First-principles data

Ga_S defect in a free-standing GaS monolayer
functional: dielectric-dependent range-separated hybrid r²SCAN
remark: the defect holds the carrier little better than the perfect sheet does; the same atoms are lower as another defect; such values missed their lab check
transition level above valence band (+2/+1): 0.21 eV
transition level below conduction band (+2/+1): 4.09 eV
transition level relative to the vacuum level (+2/+1): -7.13 eV

CHC adlayer on the Mo(321) surface, 1.11 nm² surface supercell
functional: rev-vdW-DF2
remark: a forced packing, past saturation
mean formation energy per adsorbate (11.7 per nm², against CH4(g) and H2(g)): 2.55 eV

gas-phase reaction BCl3(NCMe) → BCl3 + MeCN, NCMe: acetonitrile
functional: ωB97M(2)//PBE0-D3(BJ)
remark: this method missed its lab check
bond dissociation enthalpy at 298 K: 30.4 kJ/mol

reaction 3 [Al(N(CH3)2)3]2(g) + Ru(tmm)(CO)3(g) → RuAl6(s) + 53/6 HN(CH3)2(g) + 55/6 CH3NCH2(g) + 4/3 CH3CCH(g) + 3 CO(g) + 1/2 H2(g), tmm: trimethylenemethane
functional: ωB97M-V with measured sublimation enthalpies and rev-vdW-DF2's formation energy of the solid
remark: this method missed its lab check
reaction enthalpy at 298 K: 22.88 eV

hydrogenated amorphous carbon (a-C:H) with 36% H (modelled as C96H54), one N2 molecule, at one cell's lowest site, centred 2.69 Å from the nearest atom of the undisturbed glass, closest contact N to H 2.62 Å
functional: PBE0-D3(BJ) on r²SCAN+rVV10 geometries
remark: not checked against measurements; the glass is a bond-switching model; for the intact gas, which may also react with the glass
solution energy (from the free gas, negative if bound): -0.28 eV

rutile TiO2, (110) film at +3% biaxial strain, space group Ima2, the ideal rutile cell's axes a ≤ b, single domain at 0 K and fixed strain
functional: LDA
remark: the same calculation in r2SCAN+rVV10 missed its lab check; the cell is polar, so this may be a frozen ferroelectric's response; undoped rutile TiO2 comes out much too soft
lowest principal static permittivity: 88.0
middle principal static permittivity: 153
highest principal static permittivity: 342

α-cristobalite SiO2(101) surface with 4.9 single silanol groups per nm², band of the bend of OH bonded to Si (the higher in wavenumber of 2 such; one mode per cell) at the reacting site after the step O-H* + SiPh(OMe)3 → O-SiPh(OMe)2* + MeOH, 1.6 nm² supercell
functional: GGA-PBEsol
remark: not checked against measurements; the product may have lower forms; rough, from few k-points
infrared intensity (per cell, summed over both in-plane directions): 43 km/mol

gaseous W(iPr)Cl4, name: tetrachloro(isopropyl)tungsten
functional: ωB97M-V//ωB97X-D3(BJ)
remark: not checked against measurements; a ground state's spin is unsure
adiabatic ionization energy: 8.15 eV

gas-phase dissociation GaCl(OMe) → GaCl + OCH3
functional: CCSD(T)//ωB97X-D3(BJ)
remark: not checked against measurements
bond dissociation energy at 0 K: 1.51 eV

bilayer-stepped 4H-SiC(0001):H surface, reaction NH3(g) + H* → NH2* + H2(g) (exchange with a surface group; the two bonds swap partners) at a surface C atom at a step's edge, surface cell area 2.62 nm²
functional: r²SCAN+rVV10
length of the new N-C bond in the product: 1.50 Å

B segregant at the Σ3 (112)[1-10] STGB in bcc W, preferred interstitial site, areal solute density 1/0.74 nm⁻²
functional: r²SCAN
remark: this method missed its lab check
segregation energy from an interstitial site in bulk W (negative if bound): -1.70 eV

Al4 cluster adsorbed on the clean (-111) surface of monoclinic HfO2, unreacted with the surface
functional: GGA-PBEsol
remark: the same calculation in r2SCAN+rVV10 missed its lab check
energy of the heaped or upright form less the flat-lying form: 0.29 eV

PtSi (Pnma), freestanding 0.72-nm-thick (010)-oriented thin film, 4-layer slab at 300 K, current in the [100] direction
functional: r²SCAN
remark: not checked against measurements
ballistic conductance per width (Fermi level shifted by -0.2 eV): 4.64 G₀/nm
ballistic conductance per width (Fermi level shifted by -0.1 eV): 5.13 G₀/nm
ballistic conductance per width (Fermi level shifted by +0.1 eV): 4.34 G₀/nm
ballistic conductance per width (Fermi level shifted by +0.2 eV): 4.08 G₀/nm

Ga on W's site in amorphous W2N, mean over sites
functional: RPBE on r²SCAN geometries
remark: not checked against measurements; a learned potential made the glass
substitution energy (against bulk Ga and bulk W): -0.12 eV

wurtzite ZnO, Cd on the Zn site (Cd_{Zn}), neutral point defects, number density 1·10²⁰ cm⁻³
functional: PBEsol (partly with r²SCAN force constants) + T-matrix and Boltzmann transport
remark: the same calculation in r2SCAN missed its lab check; the longest shear waves are probably too slow
mean phonon-defect scattering rate from the mass change alone (0.5 THz): 0.0068 ns⁻¹
mean phonon-defect scattering rate from the mass change alone (1 THz): 0.12 ns⁻¹

clean Co(0001) surface, surface Co atom (bonded to 9 Co, and to C and O of the adsorbate; 0.1 Å above the adsorbate-free surface's top heavy atom) beside intact adsorbed MeCHO, θ = 1.19 nm⁻²
functional: RPBE ΔSCF on r²SCAN+rVV10 geometries
remark: its calibration, in a metal, may not carry over; about the mean of a spin-split line
core-level Co 2p3/2 binding energy (from the Fermi level, calibrated to one measured line): 778.29 eV